When tetragonal CoPdTi<sub>2</sub> (space group No. 123) is calculated with HSE06, the density of states within about 0.2 eV of the Fermi level is 0.707 states/eV per atom and the mean Fermi velocity is 3.022 10⁵ m/s.

When rhombohedral Al<sub>2</sub>Cu<sub>4</sub>Ni (space group No. 166) (uniaxial ε_[11-20] = +2.4%, ε<sub>⊥</sub> = 0) is calculated with HSE06, the density of states within about 0.2 eV of the Fermi level is 0.253 states/eV per atom.

When orthorhombic P<sub>4</sub>SY<sub>5</sub> (space group No. 71) is calculated with r2SCAN, the density of states within about 0.2 eV of the Fermi level is 0.176 states/eV per atom, the shear modulus (Hill average) is 65.20 GPa, the Young's modulus (Hill average) is 158.1 GPa, the Poisson's ratio (Hill average) is 0.213, the longitudinal speed of sound in a polycrystal is 6.361 km/s and the transverse speed of sound in a polycrystal is 3.842 km/s.

We ran PBEsol on AlB2 (space group P6/mmm) (-2% uniaxial strain along [1-100]) and found that its density of states within about 0.2 eV of the Fermi level is 0.124 states/eV per atom, its energy relative to the unstrained cell is 6.160 meV/atom and its uniaxial stress, positive in tension is -11.57 GPa.

When tetragonal Fe<sub>5</sub>GeTa<sub>4</sub> (space group No. 123) is calculated with LDA, the density of states within about 0.2 eV of the Fermi level is 0.793 states/eV per atom, the spin polarisation near the Fermi level is 61.14 % and the largest spin moment on one atom is 1.048 μB.

We ran TM on hexagonal InPbSb (space group No. 186) (biaxial ε<sub>∥</sub> = -1.5%, (0001) plane) and found that its density of states within about 0.2 eV of the Fermi level is 0.403 states/eV per atom, its energy relative to the unstrained cell is 2.644 meV/atom and its mean in-plane stress, positive in tension is -0.883 GPa.

We ran optPBE-vdW on hexagonal BaInP (space group No. 194) and found that its density of states within about 0.2 eV of the Fermi level is 0.552 states/eV per atom.

We ran r2SCAN+D3(BJ) on monoclinic HfTe<sub>6</sub>TiZr (space group No. 8) (uniaxially strained by +1% along [010]) and found that its density of states within about 0.2 eV of the Fermi level is 0.281 states/eV per atom, its energy relative to the unstrained cell is 0.595 meV/atom and its uniaxial stress, positive in tension is 0.699 GPa.

We ran AM05 on trigonal AsCCr<sub>4</sub>Mn<sub>2</sub> (space group No. 164) and found that its density of states within about 0.2 eV of the Fermi level is 1.042 states/eV per atom.

We ran vdW-DF-cx on MoPtSe2Te2 (space group P-3m1) (on the lattice of HfPtSe2Te2) (remark: doubtful: the average over energy may be far from the value at the Fermi level itself, and can even change the other way) and found that its density of states within about 0.2 eV of the Fermi level is 0.500 states/eV per atom.

We ran LDA on orthorhombic Al<sub>2</sub>As<sub>3</sub>In<sub>2</sub>P (space group No. 65) (under 8 GPa) and found that its density of states within about 0.2 eV of the Fermi level is 0.440 states/eV per atom.

When Sr2ScRuO6 (space group P4/mmm) is calculated with LAK, the density of states within about 0.2 eV of the Fermi level is 0.682 states/eV per atom.

When Ta4Mo3 (space group I4/mmm) (+2% uniaxial strain along [100], other dimensions held) is calculated with revTPSS, the density of states within about 0.2 eV of the Fermi level is 0.837 states/eV per atom, the energy relative to the unstrained cell is 6.633 meV/atom and the uniaxial stress, positive in tension is 6.817 GPa.

When tetragonal Al<sub>5</sub>CoTa (space group No. 123) is calculated with r2SCAN, the density of states within about 0.2 eV of the Fermi level is 0.442 states/eV per atom.

When trigonal As<sub>2</sub>Ga<sub>3</sub>Se (space group No. 164) is calculated with LDA, the density of states within about 0.2 eV of the Fermi level is 0.388 states/eV per atom.

We ran PBEsol on trigonal CoPdSn<sub>2</sub> (space group No. 164) and found that its density of states within about 0.2 eV of the Fermi level is 0.569 states/eV per atom and its mean Fermi velocity is 6.242 10⁵ m/s.

When MnAlSi (space group P4/nmm) is calculated with TASK, the density of states within about 0.2 eV of the Fermi level is 0.327 states/eV per atom, the spin polarisation near the Fermi level is 30.58 % and the largest spin moment on one atom is 2.542 μB.

We ran HSE06 on cubic BIr<sub>6</sub>Ti<sub>2</sub> (space group No. 225) and found that its density of states within about 0.2 eV of the Fermi level is 0.269 states/eV per atom.

When orthorhombic B<sub>3</sub>Cr<sub>2</sub> (space group No. 63) (uniaxially strained by +0.5% along [010]) is calculated with PBEsol, the density of states within about 0.2 eV of the Fermi level is 0.626 states/eV per atom, the energy relative to the unstrained cell is 0.271 meV/atom and the uniaxial stress, positive in tension is 2.738 GPa.

When monoclinic Br<sub>6</sub>CdTa<sub>2</sub> (space group No. 12) is calculated with SOGGA, the density of states within about 0.2 eV of the Fermi level is 0.262 states/eV per atom.

We ran PBEsol on NiPdSe2 (space group Pnnm) and found that its density of states within about 0.2 eV of the Fermi level is 0.559 states/eV per atom.

When tetragonal AuIr<sub>2</sub>Zr (space group No. 123) (uniaxially strained by +2% along [001]) is calculated with r2SCAN, the density of states within about 0.2 eV of the Fermi level is 0.766 states/eV per atom, the mean Fermi velocity is 3.326 10⁵ m/s, the energy relative to the unstrained cell is 4.804 meV/atom and the uniaxial stress, positive in tension is 4.561 GPa.

When monoclinic NiTa<sub>5</sub> (space group No. 12) is calculated with TASK, the density of states within about 0.2 eV of the Fermi level is 0.764 states/eV per atom.

When monoclinic CoNiSi<sub>4</sub>Ta<sub>2</sub> (space group No. 6) is calculated with optPBE-vdW, the density of states within about 0.2 eV of the Fermi level is 0.410 states/eV per atom.